Relaxed structures from a DFT study of these cases:
- a 2-atom Mn cluster on hydroxylated monoclinic HfO2(-111), with 2.3 terminal OH and 2.3 bridging OH per nm²
- a single Mn adatom on hydroxylated monoclinic HfO2(-111), with 2.3 terminal OH and 2.3 bridging OH per nm²
- a 3-atom Mn cluster on hydroxylated monoclinic HfO2(-111), with 2.3 terminal OH and 2.3 bridging OH per nm²
- a 4-atom Mn cluster on hydroxylated monoclinic HfO2(-111), with 2.3 terminal OH and 2.3 bridging OH per nm²
- a 5-atom Mn cluster on hydroxylated monoclinic HfO2(-111), with 2.3 terminal OH and 2.3 bridging OH per nm²
- a 6-atom Mn cluster on hydroxylated monoclinic HfO2(-111), with 2.3 terminal OH and 2.3 bridging OH per nm²

They can include metastable forms and reference structures, such as a clean host or a free molecule. Learned potentials proposed many of the starting structures, and made any amorphous part.

A slab (H12Hf36Mn2O78), relaxed in PBEsol with the first 45 atoms held:
128
Lattice="11.8704 0 0 -4.9449 11.0328 0 0 0 29.8" pbc="T T F"
H 5.752 0.768 2.002
H 0.146 4.445 2.002
H 6.412 8.123 2.002
O 6.536 0.736 2.554
O 0.931 4.414 2.554
O 7.197 8.091 2.554
H 7.313 2.318 2.788
H 1.708 5.995 2.788
H -3.897 9.673 2.788
O 7.826 3.063 3.194
O 2.221 6.74 3.194
O -3.384 10.418 3.194
O 10.59 0.437 3.717
O 4.985 4.115 3.717
O -0.62 7.792 3.717
O 4.18 0.523 3.891
O -1.425 4.201 3.891
O 4.84 7.878 3.891
O 1.743 1.993 4.308
Hf 9.5 2.306 4.263
O 8.008 5.67 4.308
Hf 3.895 5.984 4.263
O 2.403 9.348 4.308
Hf -1.71 9.662 4.263
Hf 6.26 0.164 4.484
O 8.253 0.694 4.527
Hf 3.756 2.563 4.467
Hf 0.655 3.842 4.484
O 2.648 4.372 4.527
Hf -1.849 6.241 4.467
Hf 6.92 7.519 4.484
O -2.957 8.05 4.527
Hf 4.416 9.918 4.467
Hf 0.508 0.409 4.787
Hf 6.773 4.087 4.787
Hf 1.168 7.764 4.787
O 5.818 2.115 5.187
O 0.212 5.793 5.187
O 6.478 9.47 5.187
O -0.556 2.245 5.378
O 5.71 5.923 5.378
O 0.105 9.6 5.378
O 8.502 3.201 5.728
O 2.897 6.879 5.728
O -2.708 10.556 5.728
O 3.699 2.782 6.437
O -1.886 6.462 6.429
O 4.362 10.146 6.435
O 6.62 0.164 6.797
O 1.026 3.83 6.813
O 7.27 7.518 6.783
O 0.203 0.3 6.934
O 6.47 3.978 6.949
O 0.876 7.654 6.944
Hf 5.479 1.987 7.306
Hf -0.106 5.646 7.284
Hf 6.147 9.334 7.286
Hf 0.399 9.65 7.539
O 4.212 0.404 7.571
Hf -0.264 2.285 7.551
O -1.381 4.09 7.579
Hf 5.992 5.97 7.576
O 4.868 7.774 7.572
O 9.627 1.685 7.689
Hf 8.507 3.497 7.735
O 4.018 5.359 7.723
Hf 2.911 7.178 7.745
O -1.571 9.036 7.697
Hf -2.705 10.841 7.752
Hf 8.36 0.131 8.001
Hf 2.789 3.766 8.034
Hf -2.849 7.489 7.965
O 8.062 5.492 8.297
O 2.427 9.166 8.346
O 1.746 1.773 8.366
O 7.238 1.963 8.534
O 1.631 5.632 8.545
O -3.986 9.308 8.506
O -1.048 6.65 8.842
O 4.517 2.902 8.875
O 5.196 10.335 8.858
O -0.296 2.569 9.592
O 6.025 6.31 9.572
O 0.413 9.985 9.57
O 8.846 3.543 9.887
O 3.189 7.266 9.926
O -2.397 10.848 9.919
O 8.014 0.018 10.11
O 2.366 3.616 10.129
O -3.148 7.37 10.055
Hf 7.753 5.398 10.411
Hf 1.463 1.657 10.499
Hf 2.153 9.067 10.484
Hf 1.987 5.645 10.717
Hf 7.626 2.015 10.778
O 6.468 3.84 10.758
Hf -1.116 6.894 10.792
Hf -3.621 9.273 10.832
Hf 5.154 10.579 10.815
Hf 4.445 3.144 10.931
O 0.012 5.082 10.87
O 6.273 8.774 10.88
O 0.246 0.092 11.015
O 5.683 1.373 11
O 0.897 7.466 11.004
Hf -1.274 3.478 11.065
Hf 4.966 7.212 11.125
Hf -0.604 10.822 11.056
O 4.023 5.208 11.155
O 9.64 1.545 11.41
O -2.329 5.363 11.526
O -1.524 8.928 11.454
O 3.222 1.577 11.587
O 3.911 9.078 11.553
O 0.405 2.68 12.129
O 6.785 6.287 12.072
O 1.018 9.945 12.147
H 0.986 3.37 12.525
H 7.289 7.05 12.528
O 7.703 2.858 12.722
O 8.036 8.528 12.729
H 0.749 9.179 12.685
O 1.997 5.193 12.799
Mn 6.125 4.205 12.975
H -2.999 8.484 13.222
Mn 4 5.449 13.262
H 8.222 2.405 13.406
H 1.299 5.513 13.393

A slab (H12Hf36Mn2O78), relaxed in rev-vdW-DF2 with the first 45 atoms held:
128
Lattice="11.8704 0 0 -4.9449 11.0328 0 0 0 29.8" pbc="T T F"
H 5.752 0.768 2.002
H 0.146 4.445 2.002
H 6.412 8.123 2.002
O 6.536 0.736 2.554
O 0.931 4.414 2.554
O 7.197 8.091 2.554
H 7.313 2.318 2.788
H 1.708 5.995 2.788
H -3.897 9.673 2.788
O 7.826 3.063 3.194
O 2.221 6.74 3.194
O -3.384 10.418 3.194
O 10.59 0.437 3.717
O 4.985 4.115 3.717
O -0.62 7.792 3.717
O 4.18 0.523 3.891
O -1.425 4.201 3.891
O 4.84 7.878 3.891
O 1.743 1.993 4.308
Hf 9.5 2.306 4.263
O 8.008 5.67 4.308
Hf 3.895 5.984 4.263
O 2.403 9.348 4.308
Hf -1.71 9.662 4.263
Hf 6.26 0.164 4.484
O 8.253 0.694 4.527
Hf 3.756 2.563 4.467
Hf 0.655 3.842 4.484
O 2.648 4.372 4.527
Hf -1.849 6.241 4.467
Hf 6.92 7.519 4.484
O -2.957 8.05 4.527
Hf 4.416 9.918 4.467
Hf 0.508 0.409 4.787
Hf 6.773 4.087 4.787
Hf 1.168 7.764 4.787
O 5.818 2.115 5.187
O 0.212 5.793 5.187
O 6.478 9.47 5.187
O -0.556 2.245 5.378
O 5.71 5.923 5.378
O 0.105 9.6 5.378
O 8.502 3.201 5.728
O 2.897 6.879 5.728
O -2.708 10.556 5.728
O -1.894 6.458 6.445
O 4.356 10.138 6.448
O 3.693 2.777 6.452
O 6.622 0.16 6.811
O 1.028 3.828 6.827
O 7.274 7.511 6.8
O 0.2 0.297 6.952
O 6.467 3.974 6.968
O 0.871 7.649 6.962
Hf 5.48 1.988 7.329
Hf -0.108 5.65 7.307
Hf 6.15 9.334 7.307
O 4.212 0.401 7.602
Hf -0.264 2.281 7.578
O -1.382 4.089 7.612
Hf 5.992 5.965 7.607
O 4.868 7.77 7.605
Hf 0.397 9.644 7.565
O 9.626 1.677 7.7
O 4.015 5.349 7.735
O -1.574 9.026 7.707
Hf 8.507 3.492 7.755
Hf 2.909 7.17 7.764
Hf -2.708 10.833 7.771
Hf 8.359 0.119 8.025
Hf -2.853 7.479 8.003
Hf 2.784 3.755 8.061
O 8.063 5.484 8.339
O 1.75 1.768 8.398
O 2.427 9.157 8.376
O -3.99 9.301 8.538
O 7.234 1.956 8.568
O 1.626 5.626 8.582
O 4.52 2.899 8.916
O -1.047 6.647 8.888
O 5.202 10.331 8.896
O -0.302 2.55 9.636
O 6.014 6.282 9.619
O 0.399 9.959 9.614
O 8.848 3.531 9.93
O 3.196 7.251 9.965
O -2.394 10.839 9.958
O 8.011 0.004 10.148
O -3.156 7.361 10.116
O 2.367 3.609 10.178
Hf 1.465 1.645 10.547
Hf 7.746 5.383 10.47
Hf 2.149 9.056 10.53
Hf 7.619 1.995 10.832
O 6.471 3.821 10.829
Hf 1.987 5.632 10.776
O 0.008 5.064 10.91
Hf -1.119 6.884 10.853
O 6.271 8.752 10.916
Hf -3.621 9.265 10.912
Hf 5.152 10.566 10.868
O 5.672 1.358 11.023
Hf 4.446 3.143 10.987
O 0.244 0.084 11.07
Hf -1.276 3.462 11.127
O 0.897 7.459 11.057
Hf -0.609 10.807 11.117
Hf 4.961 7.199 11.193
O 4.021 5.2 11.259
O 9.639 1.529 11.474
O -1.523 8.914 11.524
O -2.338 5.346 11.61
O 3.902 9.065 11.626
O 3.214 1.566 11.662
O 6.77 6.264 12.144
O 0.402 2.656 12.204
O 1.046 9.966 12.214
H 0.977 3.313 12.649
H 7.255 6.985 12.642
O 7.665 2.758 12.821
O -3.85 8.621 12.84
H 0.841 9.248 12.838
O 1.982 5.271 12.88
Mn 6.093 4.099 13.163
Mn 4.002 5.496 13.418
H 1.26 5.586 13.449
H -3.039 8.605 13.373
H 8.192 2.29 13.49

A slab (H12Hf36Mn2O78, net moment 8 μB), relaxed in PBEsol with the first 45 atoms held:
128
Lattice="11.8704 0 0 -4.9449 11.0328 0 0 0 29.8" pbc="T T F"
H 5.752 0.768 2.002
H 0.146 4.445 2.002
H 6.412 8.123 2.002
O 6.536 0.736 2.554
O 0.931 4.414 2.554
O 7.197 8.091 2.554
H 7.313 2.318 2.788
H 1.708 5.995 2.788
H -3.897 9.673 2.788
O 7.826 3.063 3.194
O 2.221 6.74 3.194
O -3.384 10.418 3.194
O 10.59 0.437 3.717
O 4.985 4.115 3.717
O -0.62 7.792 3.717
O 4.18 0.523 3.891
O -1.425 4.201 3.891
O 4.84 7.878 3.891
O 1.743 1.993 4.308
Hf 9.5 2.306 4.263
O 8.008 5.67 4.308
Hf 3.895 5.984 4.263
O 2.403 9.348 4.308
Hf -1.71 9.662 4.263
Hf 6.26 0.164 4.484
O 8.253 0.694 4.527
Hf 3.756 2.563 4.467
Hf 0.655 3.842 4.484
O 2.648 4.372 4.527
Hf -1.849 6.241 4.467
Hf 6.92 7.519 4.484
O -2.957 8.05 4.527
Hf 4.416 9.918 4.467
Hf 0.508 0.409 4.787
Hf 6.773 4.087 4.787
Hf 1.168 7.764 4.787
O 5.818 2.115 5.187
O 0.212 5.793 5.187
O 6.478 9.47 5.187
O -0.556 2.245 5.378
O 5.71 5.923 5.378
O 0.105 9.6 5.378
O 8.502 3.201 5.728
O 2.897 6.879 5.728
O -2.708 10.556 5.728
O 3.705 2.772 6.434
O -1.907 6.44 6.431
O 4.355 10.12 6.434
O 6.614 0.161 6.803
O 1.006 3.827 6.794
O 7.268 7.508 6.781
O 0.204 0.297 6.941
O 6.472 3.977 6.937
O 0.871 7.655 6.934
Hf 5.484 1.982 7.298
Hf -0.113 5.65 7.288
Hf 6.151 9.326 7.285
Hf 0.392 9.635 7.545
O 4.223 0.413 7.612
Hf -0.27 2.277 7.579
O -1.376 4.09 7.621
Hf 6.004 5.955 7.554
O 4.884 7.762 7.626
O 9.615 1.686 7.681
Hf 8.515 3.518 7.746
O 4.023 5.358 7.695
O -1.585 9.044 7.674
Hf 2.903 7.165 7.751
Hf -2.707 10.854 7.751
Hf 8.366 0.121 7.984
Hf 2.753 3.793 7.99
Hf -2.849 7.479 7.975
O 1.772 1.798 8.348
O 8.032 5.487 8.342
O 2.426 9.143 8.356
O 7.247 1.978 8.53
O 1.626 5.627 8.512
O -3.98 9.305 8.501
O 4.533 2.984 8.848
O -1.042 6.703 8.826
O 5.198 10.343 8.837
O -0.311 2.455 9.607
O 5.998 6.204 9.594
O 0.373 9.882 9.579
O 8.829 3.6 9.926
O 3.182 7.194 9.926
O -2.421 10.869 9.915
O 2.403 3.651 10.082
O -3.172 7.344 10.058
O 3.055 11.005 10.078
Hf 1.419 1.661 10.508
Hf 7.755 5.388 10.546
Hf 2.135 9.041 10.499
Hf 7.647 1.955 10.731
O 6.256 8.72 10.742
O 5.61 1.404 10.763
Hf 4.423 3.188 10.824
O -0.054 5.085 10.766
Hf 1.962 5.594 10.802
Hf -1.077 6.964 10.784
Hf -3.626 9.274 10.795
Hf 5.149 10.541 10.795
O 0.235 0.055 11.046
O 6.43 3.799 10.966
Hf 4.992 7.132 11.033
O 0.915 7.46 11.035
Hf -0.603 10.849 11.028
Hf -1.282 3.471 11.144
O 9.632 1.496 11.328
O 4.028 5.241 11.42
O -1.555 8.951 11.426
O 3.244 1.634 11.566
O 3.919 9.014 11.563
O -2.322 5.565 11.694
O 0.456 2.708 12.082
O 6.649 6.391 12.137
O 1.079 10.089 12.102
H 0.966 3.494 12.49
H 7.192 7.194 12.509
H 1.575 10.844 12.511
O 1.686 4.934 12.716
O 7.957 8.553 12.698
O 7.249 1.623 12.789
Mn 6.764 3.687 12.988
H 2.502 4.873 13.239
H -3.104 8.491 13.23
H 8.087 1.607 13.297
Mn 9.055 4.574 13.297

A slab (H12Hf36Mn2O78), relaxed in rev-vdW-DF2 with the first 45 atoms held:
128
Lattice="11.8704 0 0 -4.9449 11.0328 0 0 0 29.8" pbc="T T F"
H 5.752 0.768 2.002
H 0.146 4.445 2.002
H 6.412 8.123 2.002
O 6.536 0.736 2.554
O 0.931 4.414 2.554
O 7.197 8.091 2.554
H 7.313 2.318 2.788
H 1.708 5.995 2.788
H -3.897 9.673 2.788
O 7.826 3.063 3.194
O 2.221 6.74 3.194
O -3.384 10.418 3.194
O 10.59 0.437 3.717
O 4.985 4.115 3.717
O -0.62 7.792 3.717
O 4.18 0.523 3.891
O -1.425 4.201 3.891
O 4.84 7.878 3.891
O 1.743 1.993 4.308
Hf 9.5 2.306 4.263
O 8.008 5.67 4.308
Hf 3.895 5.984 4.263
O 2.403 9.348 4.308
Hf -1.71 9.662 4.263
Hf 6.26 0.164 4.484
O 8.253 0.694 4.527
Hf 3.756 2.563 4.467
Hf 0.655 3.842 4.484
O 2.648 4.372 4.527
Hf -1.849 6.241 4.467
Hf 6.92 7.519 4.484
O -2.957 8.05 4.527
Hf 4.416 9.918 4.467
Hf 0.508 0.409 4.787
Hf 6.773 4.087 4.787
Hf 1.168 7.764 4.787
O 5.818 2.115 5.187
O 0.212 5.793 5.187
O 6.478 9.47 5.187
O -0.556 2.245 5.378
O 5.71 5.923 5.378
O 0.105 9.6 5.378
O 8.502 3.201 5.728
O 2.897 6.879 5.728
O -2.708 10.556 5.728
O -1.911 6.434 6.447
O 4.351 10.115 6.445
O 3.696 2.77 6.458
O 6.614 0.162 6.817
O 1.015 3.823 6.819
O 7.272 7.5 6.795
O 0.204 0.298 6.958
O 6.473 3.972 6.953
O 0.862 7.643 6.955
Hf 5.473 1.995 7.338
Hf -0.106 5.648 7.314
Hf 6.152 9.326 7.305
O 4.22 0.411 7.649
Hf -0.264 2.276 7.605
Hf 5.989 5.95 7.562
O 4.878 7.762 7.647
Hf 0.394 9.633 7.57
O 9.617 1.677 7.688
O -1.379 4.089 7.651
O 4.012 5.351 7.687
O -1.585 9.032 7.681
Hf 8.52 3.498 7.758
Hf 2.893 7.154 7.771
Hf -2.708 10.847 7.771
Hf 8.361 0.103 8.005
Hf -2.846 7.473 8
Hf 2.767 3.776 8.056
O 1.772 1.792 8.395
O 8.024 5.477 8.372
O 2.423 9.137 8.375
O -3.981 9.297 8.528
O 7.248 1.966 8.565
O 1.619 5.611 8.565
O 4.56 3 8.922
O -1.049 6.68 8.884
O 5.206 10.345 8.868
O 5.957 6.168 9.618
O 0.364 9.867 9.617
O -0.316 2.467 9.65
O 8.826 3.585 9.98
O 3.173 7.193 9.958
O -2.419 10.855 9.952
O -3.185 7.328 10.106
O 3.05 10.973 10.111
O 2.397 3.636 10.17
Hf 7.715 5.39 10.517
Hf 2.121 9.02 10.545
Hf 1.431 1.651 10.562
O 5.611 1.384 10.812
Hf 7.631 1.918 10.774
O 6.251 8.701 10.753
Hf 5.145 10.521 10.841
O -0.076 5.064 10.852
Hf 1.954 5.582 10.886
Hf -1.112 6.921 10.858
Hf -3.631 9.268 10.86
Hf 4.442 3.186 10.982
O 0.229 0.05 11.093
O 6.529 3.773 11.126
Hf 4.972 7.128 11.093
O 0.89 7.442 11.079
Hf -0.607 10.829 11.092
Hf -1.291 3.443 11.201
O 9.629 1.474 11.38
O 4.026 5.256 11.471
O -1.563 8.923 11.481
O 3.234 1.604 11.643
O 3.911 8.993 11.639
O -2.414 5.472 11.763
O 0.434 2.669 12.171
O 6.659 6.386 12.156
O 1.071 10.049 12.169
H 0.943 3.419 12.608
H 7.179 7.158 12.561
H 1.575 10.782 12.605
O 7.281 1.51 12.839
O 1.694 4.973 12.82
O 7.931 8.632 12.787
H 8.125 1.464 13.329
Mn 6.552 3.48 13.296
H 2.492 4.926 13.373
H -3.163 8.609 13.369
Mn 8.979 4.515 13.532

A slab (H12Hf36Mn3O78, net moment 5 μB), relaxed in r2SCAN+rVV10 with the first 45 atoms held:
129
Lattice="11.8704 0 0 -4.9449 11.0328 0 0 0 29.8" pbc="T T F"
H 5.752 0.768 2.002
H 0.146 4.445 2.002
H 6.412 8.123 2.002
O 6.536 0.736 2.554
O 0.931 4.414 2.554
O 7.197 8.091 2.554
H 7.313 2.318 2.788
H 1.708 5.995 2.788
H -3.897 9.673 2.788
O 7.826 3.063 3.194
O 2.221 6.74 3.194
O -3.384 10.418 3.194
O 10.59 0.437 3.717
O 4.985 4.115 3.717
O -0.62 7.792 3.717
O 4.18 0.523 3.891
O -1.425 4.201 3.891
O 4.84 7.878 3.891
O 1.743 1.993 4.308
Hf 9.5 2.306 4.263
O 8.008 5.67 4.308
Hf 3.895 5.984 4.263
O 2.403 9.348 4.308
Hf -1.71 9.662 4.263
Hf 6.26 0.164 4.484
O 8.253 0.694 4.527
Hf 3.756 2.563 4.467
Hf 0.655 3.842 4.484
O 2.648 4.372 4.527
Hf -1.849 6.241 4.467
Hf 6.92 7.519 4.484
O -2.957 8.05 4.527
Hf 4.416 9.918 4.467
Hf 0.508 0.409 4.787
Hf 6.773 4.087 4.787
Hf 1.168 7.764 4.787
O 5.818 2.115 5.187
O 0.212 5.793 5.187
O 6.478 9.47 5.187
O -0.556 2.245 5.378
O 5.71 5.923 5.378
O 0.105 9.6 5.378
O 8.502 3.201 5.728
O 2.897 6.879 5.728
O -2.708 10.556 5.728
O 3.689 2.752 6.43
O -1.899 6.454 6.433
O 4.366 10.13 6.432
O 6.617 0.155 6.797
O 1.011 3.829 6.796
O 7.274 7.509 6.794
O 0.199 0.297 6.935
O 6.468 3.977 6.945
O 0.867 7.652 6.951
Hf 5.489 1.976 7.296
Hf -0.114 5.658 7.289
Hf 6.158 9.334 7.292
Hf -0.276 2.277 7.541
O 4.225 0.401 7.614
O -1.383 4.091 7.606
Hf 5.99 5.961 7.583
O 4.882 7.768 7.599
Hf 0.398 9.639 7.585
O 9.62 1.686 7.68
Hf 8.508 3.503 7.737
O 4.012 5.351 7.692
Hf 2.918 7.18 7.743
O -1.575 9.032 7.703
Hf -2.691 10.841 7.757
Hf 8.362 0.116 7.983
Hf 2.768 3.772 7.987
Hf -2.853 7.479 7.983
O 8.05 5.482 8.33
O 2.456 9.156 8.327
O 1.743 1.779 8.35
O 7.232 1.968 8.525
O 1.627 5.633 8.528
O -3.97 9.318 8.509
O 4.532 2.947 8.83
O 5.21 10.347 8.844
O -1.062 6.65 8.85
O -0.305 2.548 9.588
O 5.985 6.226 9.597
O 0.428 9.899 9.617
O 8.797 3.527 9.912
O 3.208 7.226 9.926
O -2.391 10.908 9.964
O 8.026 0.006 10.079
O 2.376 3.63 10.084
O -3.184 7.345 10.077
Hf 1.431 1.668 10.481
Hf 7.727 5.393 10.464
Hf 2.146 9.03 10.483
Hf 1.973 5.63 10.713
Hf 7.603 1.96 10.759
Hf 4.446 3.204 10.836
O 0.004 5.053 10.849
Hf -1.125 6.89 10.803
O 6.278 8.761 10.826
Hf -3.609 9.283 10.843
Hf 5.158 10.572 10.803
O 5.616 1.385 10.861
O 6.474 3.817 10.948
O 0.235 0.102 10.999
O 0.897 7.421 10.973
Hf -1.293 3.47 11.056
Hf 4.977 7.22 11.141
Hf -0.609 10.818 11.155
O 4.018 5.202 11.26
O 9.639 1.538 11.394
O -1.531 8.885 11.382
O 3.174 1.695 11.647
O -2.343 5.337 11.558
O 3.925 9.072 11.55
O 0.38 2.675 12.135
O 6.754 6.328 12.094
O 1.169 9.977 12.071
H 0.94 3.355 12.546
H 7.235 7.033 12.584
O 7.61 2.477 12.818
O 1.961 5.233 12.809
O -3.844 8.724 12.77
H 1.265 9.858 13.016
Mn 5.998 3.643 13.209
H -3.058 8.769 13.321
H 8.189 1.992 13.411
Mn 3.975 5.365 13.368
H 1.245 5.554 13.364
Mn 4.039 1.636 13.55

A slab (H12Hf36Mn3O78, net moment 5 μB), relaxed in r2SCAN+rVV10 with the first 45 atoms held:
129
Lattice="11.8704 0 0 -4.9449 11.0328 0 0 0 29.8" pbc="T T F"
H 5.752 0.768 2.002
H 0.146 4.445 2.002
H 6.412 8.123 2.002
O 6.536 0.736 2.554
O 0.931 4.414 2.554
O 7.197 8.091 2.554
H 7.313 2.318 2.788
H 1.708 5.995 2.788
H -3.897 9.673 2.788
O 7.826 3.063 3.194
O 2.221 6.74 3.194
O -3.384 10.418 3.194
O 10.59 0.437 3.717
O 4.985 4.115 3.717
O -0.62 7.792 3.717
O 4.18 0.523 3.891
O -1.425 4.201 3.891
O 4.84 7.878 3.891
O 1.743 1.993 4.308
Hf 9.5 2.306 4.263
O 8.008 5.67 4.308
Hf 3.895 5.984 4.263
O 2.403 9.348 4.308
Hf -1.71 9.662 4.263
Hf 6.26 0.164 4.484
O 8.253 0.694 4.527
Hf 3.756 2.563 4.467
Hf 0.655 3.842 4.484
O 2.648 4.372 4.527
Hf -1.849 6.241 4.467
Hf 6.92 7.519 4.484
O -2.957 8.05 4.527
Hf 4.416 9.918 4.467
Hf 0.508 0.409 4.787
Hf 6.773 4.087 4.787
Hf 1.168 7.764 4.787
O 5.818 2.115 5.187
O 0.212 5.793 5.187
O 6.478 9.47 5.187
O -0.556 2.245 5.378
O 5.71 5.923 5.378
O 0.105 9.6 5.378
O 8.502 3.201 5.728
O 2.897 6.879 5.728
O -2.708 10.556 5.728
O 3.688 2.752 6.43
O -1.898 6.455 6.433
O 4.366 10.13 6.431
O 6.615 0.154 6.797
O 1.011 3.829 6.796
O 7.274 7.507 6.796
O 0.2 0.299 6.933
O 6.47 3.979 6.945
O 0.868 7.652 6.951
Hf 5.486 1.976 7.298
Hf -0.115 5.657 7.29
Hf 6.157 9.334 7.292
Hf -0.276 2.277 7.539
O 4.226 0.401 7.618
O -1.383 4.092 7.606
Hf 5.989 5.96 7.585
O 4.883 7.767 7.601
Hf 0.397 9.637 7.584
O 9.62 1.685 7.675
Hf 8.507 3.505 7.738
O 4.011 5.351 7.689
Hf 2.916 7.18 7.743
O -1.575 9.03 7.702
Hf -2.692 10.842 7.755
Hf 8.362 0.118 7.979
Hf 2.771 3.774 7.988
Hf -2.853 7.479 7.985
O 8.048 5.479 8.337
O 2.455 9.155 8.327
O 1.741 1.778 8.35
O 7.231 1.968 8.523
O 1.626 5.633 8.529
O -3.968 9.319 8.503
O 4.534 2.952 8.832
O 5.207 10.344 8.841
O -1.062 6.646 8.853
O -0.299 2.563 9.584
O 5.98 6.218 9.6
O 0.426 9.891 9.616
O 8.79 3.523 9.917
O 3.206 7.225 9.927
O -2.389 10.906 9.966
O 8.026 0.007 10.075
O 2.376 3.632 10.085
O -3.182 7.35 10.08
Hf 1.432 1.668 10.479
Hf 7.72 5.393 10.476
Hf 2.147 9.028 10.482
Hf 1.974 5.63 10.719
O 5.609 1.384 10.844
Hf 7.602 1.953 10.757
Hf 4.445 3.207 10.842
O 0.005 5.053 10.848
Hf -1.124 6.89 10.806
O 6.279 8.769 10.819
Hf -3.606 9.287 10.844
Hf 5.159 10.576 10.799
O 0.234 0.107 10.988
O 6.48 3.814 10.985
O 0.898 7.424 10.967
Hf -1.293 3.47 11.052
Hf 4.981 7.226 11.141
Hf -0.605 10.815 11.15
O 4.021 5.203 11.266
O 9.638 1.539 11.397
O -1.528 8.884 11.376
O 3.928 9.075 11.549
O 3.169 1.697 11.647
O -2.346 5.334 11.557
O 0.375 2.671 12.136
O 6.763 6.362 12.087
O 1.17 9.979 12.07
H 0.933 3.342 12.56
H 7.242 7.061 12.583
O 7.581 2.392 12.836
O 1.978 5.262 12.818
O -3.844 8.783 12.779
H 1.284 9.892 13.017
Mn 5.959 3.523 13.238
H -3.055 8.83 13.328
H 8.176 1.911 13.417
Mn 4.003 5.353 13.37
H 1.271 5.588 13.381
Mn 3.987 1.612 13.559

A slab (H12Hf36Mn3O78, net moment 5 μB), relaxed in r2SCAN+rVV10 with the first 45 atoms held:
129
Lattice="11.8704 0 0 -4.9449 11.0328 0 0 0 29.8" pbc="T T F"
H 5.752 0.768 2.002
H 0.146 4.445 2.002
H 6.412 8.123 2.002
O 6.536 0.736 2.554
O 0.931 4.414 2.554
O 7.197 8.091 2.554
H 7.313 2.318 2.788
H 1.708 5.995 2.788
H -3.897 9.673 2.788
O 7.826 3.063 3.194
O 2.221 6.74 3.194
O -3.384 10.418 3.194
O 10.59 0.437 3.717
O 4.985 4.115 3.717
O -0.62 7.792 3.717
O 4.18 0.523 3.891
O -1.425 4.201 3.891
O 4.84 7.878 3.891
O 1.743 1.993 4.308
Hf 9.5 2.306 4.263
O 8.008 5.67 4.308
Hf 3.895 5.984 4.263
O 2.403 9.348 4.308
Hf -1.71 9.662 4.263
Hf 6.26 0.164 4.484
O 8.253 0.694 4.527
Hf 3.756 2.563 4.467
Hf 0.655 3.842 4.484
O 2.648 4.372 4.527
Hf -1.849 6.241 4.467
Hf 6.92 7.519 4.484
O -2.957 8.05 4.527
Hf 4.416 9.918 4.467
Hf 0.508 0.409 4.787
Hf 6.773 4.087 4.787
Hf 1.168 7.764 4.787
O 5.818 2.115 5.187
O 0.212 5.793 5.187
O 6.478 9.47 5.187
O -0.556 2.245 5.378
O 5.71 5.923 5.378
O 0.105 9.6 5.378
O 8.502 3.201 5.728
O 2.897 6.879 5.728
O -2.708 10.556 5.728
O 3.695 2.774 6.438
O -1.898 6.449 6.432
O 4.357 10.116 6.433
O 6.61 0.151 6.794
O 1.019 3.825 6.801
O 7.266 7.508 6.786
O 0.205 0.299 6.94
O 6.471 3.978 6.947
O 0.868 7.651 6.943
Hf 5.473 1.993 7.313
Hf -0.104 5.654 7.299
Hf 6.152 9.331 7.294
Hf -0.264 2.281 7.545
Hf 0.388 9.635 7.541
O 4.219 0.407 7.61
O -1.374 4.091 7.609
Hf 5.993 5.959 7.575
O 4.879 7.772 7.634
O 9.621 1.681 7.663
Hf 8.518 3.5 7.733
O 4.021 5.359 7.696
O -1.587 9.037 7.672
Hf 2.907 7.164 7.753
Hf -2.702 10.848 7.752
Hf 8.36 0.116 7.972
Hf 2.778 3.779 8.027
Hf -2.85 7.476 7.976
O 8.054 5.481 8.326
O 1.761 1.792 8.367
O 2.428 9.147 8.356
O 7.24 1.96 8.513
O 1.638 5.626 8.523
O -3.983 9.302 8.507
O -1.058 6.684 8.846
O 5.211 10.368 8.847
O 4.539 2.961 8.874
O -0.305 2.515 9.583
O 6.012 6.236 9.591
O 0.377 9.898 9.576
O 8.828 3.53 9.889
O -2.421 10.856 9.909
O 3.17 7.21 9.957
O 8.015 0.007 10.069
O 2.417 3.65 10.136
O -3.176 7.345 10.082
Hf 1.455 1.673 10.511
Hf 7.74 5.363 10.454
Hf 2.111 9.044 10.495
Hf 7.59 1.956 10.723
O -0.013 5.07 10.725
O 5.614 1.37 10.807
Hf 1.966 5.608 10.828
Hf -1.12 6.893 10.808
O 6.258 8.791 10.792
Hf -3.622 9.278 10.819
Hf 5.153 10.611 10.803
Hf 4.465 3.166 10.935
O 6.531 3.778 10.912
O 0.243 0.102 11.033
Hf -1.262 3.484 11.04
Hf 4.957 7.272 11.045
O 0.884 7.454 11.005
Hf -0.625 10.813 11.038
O 9.605 1.588 11.431
O 4.095 5.232 11.383
O -1.546 8.929 11.417
O 3.898 9.109 11.533
O 3.223 1.58 11.571
O -2.34 5.337 11.562
O 0.397 2.712 12.104
O 6.709 6.311 12.108
O 1.062 10.041 12.12
H 0.915 3.449 12.519
H 7.197 7.065 12.545
H 1.579 10.738 12.56
O 1.679 5.025 12.743
O 7.985 8.604 12.727
O 7.308 1.625 12.839
Mn 5.085 5.385 13.177
H 8.158 1.556 13.291
H -3.1 8.569 13.279
H 2.377 5.009 13.407
Mn 5.856 2.808 13.663
Mn 6.034 4.844 15.558
